{"compound": "N2O* → NO* + N* on Cp-precovered Ru(0001) (1.9 Cp/nm²)", "system": "1.59 nm² cell", "method": "r2SCAN+rVV10//rev-vdW-DF2", "remark": "the same calculation in rev-vdW-DF2 missed its lab check on clean surfaces' barriers", "activation energy from the adsorbed reactant [eV]": 0.19, "reverse activation energy relative to the separately adsorbed products [eV]": 2.27, "E_TS − E(gas-phase reactant) [eV]": -1.54}
{"compound": "the reaction NiCp(NO)* → Ni(NO)* + (Cp)* on Ni-terminated δ-Ni2Si(100) (axes b < a < c)", "method": "r2SCAN+rVV10//rev-vdW-DF2", "remark": "the same calculation in rev-vdW-DF2 missed its lab check; an adsorbate's ring lies on the surface, and has nearly left its metal", "activation energy from the adsorbed reactant [eV]": 1.20}
{"compound": "bond scission in adsorbed CHCCCH to give 2 CHC* on Rh(100)", "method": "RPBE//rev-vdW-DF2", "activation energy from the adsorbed reactant [eV]": 1.25, "E_TS − E(gas-phase reactant) [eV]": -2.46}
{"compound": "the reaction Ru(chd)(CO)3* → Ru(chd)(CO)2* + CO* on Al-terminated RuAl(100) precovered with 1.2 chd per nm²", "system": "1.61 nm² cell, chd: 1,3-cyclohexadiene", "method": "optB88-vdW//rev-vdW-DF2", "remark": "the same calculation in rev-vdW-DF2 missed its lab check on clean surfaces' barriers; the saddle has no imaginary mode on a rigid slab; DFT didn't follow the whole path", "activation energy from the adsorbed reactant [eV]": 1.01}
{"compound": "the reaction Co(Me-amd)2* → Co(CH3NC(CH3)NCH2)(Me-amd)* + H* on Co/Si-terminated CoSi(100) precovered with 20.5 Co per nm²", "system": "1.56 nm² cell, Me-amd: N,N'-dimethylacetamidinate", "method": "optB88-vdW//rev-vdW-DF2", "remark": "the same calculation in rev-vdW-DF2 missed its lab check on clean surfaces' barriers", "activation energy from the adsorbed reactant [eV]": 0.87, "E_TS − E(gas-phase reactant) [eV]": -4.58}
{"compound": "reaction Ir(EtCp)(cod)* → Ir(EtCp)* + cod* on Ir(111) precovered with 3.7 NH per nm²", "system": "1.61 nm² cell, cod: 1,5-cyclooctadiene", "method": "optB88-vdW//rev-vdW-DF2", "remark": "the same calculation in rev-vdW-DF2 missed its lab check on clean surfaces' barriers; the layer has a lower arrangement that the search missed; the search may have missed a lower arrangement of the layer; only an estimate, as no saddle converged; DFT didn't follow the whole path", "activation energy from the adsorbed reactant [eV]": 2.27, "E_TS − E(gas-phase reactant) [eV]": 0.92}
{"compound": "reaction Hf(CH3O)(MeCp)2(CH3)(NH2)* → Hf(CH3O)(MeCp)2(NH2)* + CH3* on Hf/N-terminated HfN(100)", "method": "optB88-vdW//rev-vdW-DF2", "remark": "the same calculation in rev-vdW-DF2 missed its lab check; only an estimate, as no saddle converged", "activation energy from the adsorbed reactant [eV]": 0.94}
{"compound": "reaction hfac* → CF3C(O)CC(CF3)O* + H* on Al/Cu-terminated θ-CuAl2(101)", "system": "hfac: hexafluoroacetylacetonate", "method": "rev-vdW-DF2", "remark": "this method missed its lab check; the surface itself rearranges", "activation energy from the adsorbed reactant [eV]": 1.56}
{"compound": "CH3N* → CH2N* + H* on the Al-terminated D0₂₃ ZrAl3(110) surface", "method": "optB88-vdW//rev-vdW-DF2", "remark": "the same calculation in rev-vdW-DF2 missed its lab check", "activation energy from the adsorbed reactant [eV]": 1.10}
{"compound": "surface reaction C2H5* → CH3* + CH2* on the Si termination of HfSi(210) indexed with b < c < a", "method": "RPBE//rev-vdW-DF2", "activation energy from the adsorbed reactant [eV]": 1.52}
{"compound": "reaction Ti(N(CH3)2)3(Cp)* → Ti(N(CH3)2)3* + (Cp)* on Si-terminated C54-TiSi2(111) precovered with 4.4 I per nm²", "system": "1.82 nm² cell", "method": "r2SCAN+rVV10//rev-vdW-DF2", "remark": "the same calculation in rev-vdW-DF2 missed its lab check on clean surfaces' barriers; the layer rearranges into a higher form than its reference, and a lower one may exist; only an estimate, as no saddle converged", "activation energy from the adsorbed reactant [eV]": 1.65, "E_TS − E(gas-phase reactant) [eV]": 1.05}
{"compound": "CH3NH2* → CH3NH* + H* on the Al-terminated NiAl(100) surface", "method": "optB88-vdW//rev-vdW-DF2", "remark": "the same calculation in rev-vdW-DF2 missed its lab check", "activation energy from the adsorbed reactant [eV]": 0.80, "E_TS − E(gas-phase reactant) [eV]": -0.69}